First-principles data

compound, case, theory, remark, result
Ta at the bcc Mo Σ13 (510)[001] symmetric tilt boundary, "substitutional at the most compressed Mo site, one solute per 0.76 nm²", r2SCAN, this method missed its lab check, energy of the segregated solute minus that of the solute on a substitutional site in bulk Mo 0.30 eV
F segregated to the coincidence interface between Mo(001) and TiN(001), "interfacial solute density of one atom per 0.79 nm², 8:9 surface cells in coincidence at 45°, TiN side strained by -0.7% and -0.7%", PBEsol, "not checked against measurements; an idealized interface, with no sites tried inside the TiN", solute segregation energy to the lowest-energy site from a substitutional site in bulk Mo (negative if bound) -3.68 eV